Simulation summary

anatase TiO2 (I41/amd), Mn on Ti's site, net spin 2 μB at charge +1 and 3 μB at charge 0 | DD-r2SCAN (remark: the same atoms are lower as another defect; the spin is unsure; may be a broken-symmetry spin state; such barriers missed their lab check, and real ones can be far lower) | classical thermal barrier for electron capture from the 1D configuration-coordinate model, starting charge state +1 0.66 eV
monoclinic HfO2 (P21/c), Al on Hf's site next to Al on Hf's site, net spin 1 μB at charge -1 and 0 μB at charge -2, in a metastable form at charge -2 | DD-r2SCAN (remark: one charge is never the lowest (negative U); one vibration describes it poorly; the carrier changes its orbital on the way; the host also self-traps holes; from an extrapolated curve; such barriers missed their lab check, and real ones can be far lower) | hole capture barrier E_b (classical, CCD, initial charge state q = -2) 0.00 eV
zinc-blende ZnS (F-43m, #216), sulfur vacancy, total spin moment of 1 μB in the +1 charge state and 0 μB in the 0 charge state | DD-r2SCAN (remark: one charge is never the lowest (negative U); one vibration describes it poorly; from an extrapolated curve; such barriers missed their lab check, and real ones can be far lower) | hole capture barrier E_b (classical, CCD, initial charge state q = 0) 0.01 eV
β-Si3N4, carbon dopant on a silicon site paired with a boron dopant on a silicon site, net magnetization 2 μB (q = +1), 1 μB (q = 0), metastable geometry for q = 0 | HISS (remark: from an extrapolated curve; such barriers missed their lab check, and real ones can be far lower) | hole capture barrier E_b (classical, CCD, initial charge state q = 0) 0.01 eV
4H-SiC (P63mc), Fe on Si's site, on the hexagonal site of Si, net spin 4 μB at charge 0 and 5 μB at charge -1 | hybrid DFT (HSE06) (remark: from an extrapolated curve; such barriers missed their lab check, and real ones can be far lower) | hole capture barrier E_b (classical, CCD, initial charge state q = -1) 0.37 eV
Si-I, chromium in an interstitial position paired with a substitutional carbon atom, net magnetization 5 μB (q = +1), 4 μB (q = 0), metastable geometry for q = +1 | DFT (r2SCAN) (remark: the pair isn't bound at some charges; the carrier changes its orbital on the way; from an extrapolated curve; such barriers missed their lab check, and real ones can be far lower) | classical thermal barrier for electron capture from the 1D configuration-coordinate model, starting charge state +1 0.01 eV | Marcus barrier for conduction-band electron capture by the +1 charge state 0.01 eV | Marcus hole-capture barrier, q = 0 0.04 eV
ordered Hf0.5Zr0.5O2 (Pc, #7), oxygen vacancy paired with an yttrium dopant on a zirconium site, O site, 1 Hf + 2 Zr neighbours at a mean 2.11 Å, net moment 1 μB at charge -2 and 0 μB at charge -3 | DD-r2SCAN (remark: one charge is never the lowest (negative U); the pair isn't bound at some charges; such barriers missed their lab check, and real ones can be far lower) | classical thermal barrier for electron capture from the 1D configuration-coordinate model, starting charge state -2 0.01 eV | Marcus barrier for conduction-band electron capture by the -2 charge state 0.02 eV
monoclinic ZrO2 (P21/c), Bi on Zr's site, net spin 0 μB at charge +1 and 1 μB at charge 0 | DD-r2SCAN (remark: one charge is never the lowest (negative U); from an extrapolated curve; such barriers missed their lab check, and real ones can be far lower) | classical thermal barrier for electron capture from the 1D configuration-coordinate model, starting charge state +1 1.23 eV
cubic In2O3, fluorine in an interstitial position paired with the indium vacancy, 6-fold O-coordinated In site, mean distance 2.19 Å, total magnetic moment 2 μB for q = 0 and 1 μB for q = -1 | hybrid DFT (HSE06) (remark: the same atoms are lower as another defect; one charge is never the lowest (negative U); the host also self-traps holes; from an extrapolated curve; such barriers missed their lab check, and real ones can be far lower) | hole capture barrier E_b (classical, CCD, initial charge state q = -1) 0.14 eV | Marcus hole-capture barrier, q = -1 0.05 eV
beta-Ga2O3 (C2/m, #12), rhodium dopant on a gallium site, 6-fold O-coordinated Ga site, mean distance 2.00 Å, total magnetic moment 2 μB for q = +2 and 1 μB for q = +1 | hybrid DFT (HSE06) (remark: the host also self-traps holes; such barriers missed their lab check, and real ones can be far lower) | hole capture barrier E_b (classical, CCD, initial charge state q = +1) 0.05 eV | Marcus hole-capture barrier, q = +1 0.05 eV
α-Al2O3, hydrogen in an interstitial position paired with a hafnium dopant on an aluminum site, total spin moment of 0 μB in the 0 charge state and 1 μB in the -1 charge state | DD-r2SCAN (remark: from an extrapolated curve; such barriers missed their lab check, and real ones can be far lower) | classical thermal barrier for electron capture from the 1D configuration-coordinate model, starting charge state 0 0.03 eV
2H-AlN, tantalum dopant on an aluminum site, total spin moment of 1 μB in the +1 charge state and 2 μB in the 0 charge state | DD-r2SCAN (remark: the carrier changes its orbital on the way; such barriers missed their lab check, and real ones can be far lower) | classical thermal barrier for electron capture from the 1D configuration-coordinate model, starting charge state +1 0.68 eV | Marcus barrier for conduction-band electron capture by the +1 charge state 0.54 eV
zinc-blende GaAs, arsenic vacancy paired with a tellurium dopant on an arsenic site, total spin moment of 1 μB in the +1 charge state and 0 μB in the 0 charge state | DD-r2SCAN (remark: one charge is never the lowest (negative U); one vibration describes it poorly; from an extrapolated curve; such barriers missed their lab check, and real ones can be far lower) | hole capture barrier E_b (classical, CCD, initial charge state q = 0) 0.00 eV | Marcus hole-capture barrier, q = 0 0.00 eV
alpha-quartz SiO2, carbon dopant on an oxygen site paired with an arsenic dopant on a silicon site, total spin moment of 1 μB in the +2 charge state and 0 μB in the +1 charge state | DD-r2SCAN (remark: it has rearranged away from the named sites; the same atoms are lower as another defect; such barriers missed their lab check, and real ones can be far lower) | hole capture barrier E_b (classical, CCD, initial charge state q = +1) 0.40 eV | Marcus hole-capture barrier, q = +1 0.17 eV
wurtzite GaN, fluorine in an interstitial position paired with a lithium dopant on a gallium site, total spin moment of 0 μB in the +1 charge state and 1 μB in the 0 charge state | DD-r2SCAN (remark: the same atoms are lower as another defect; the spin is unsure; may be a broken-symmetry spin state; the carrier's state changes on the way, so the curve is extrapolated; from an extrapolated curve; such barriers missed their lab check, and real ones can be far lower) | classical thermal barrier for electron capture from the 1D configuration-coordinate model, starting charge state +1 2.16 eV | Marcus barrier for conduction-band electron capture by the +1 charge state 1.44 eV
cubic Y2O3 (Ia-3, #206), zirconium dopant on an yttrium site, Y site in a shell of 6 O, mean radius 2.28 Å, charge states 0 and -1 with net moments of 1 μB and 0 μB respectively, the 0 state being metastable | hybrid DFT (HSE06) (remark: such barriers missed their lab check, and real ones can be far lower) | classical thermal barrier for electron capture from the 1D configuration-coordinate model, starting charge state 0 0.11 eV | Marcus barrier for conduction-band electron capture by the 0 charge state 0.10 eV